With mBJ, we obtain for Zn8S6TeSe (Pm) an electron effective mass of 0.25 m_0.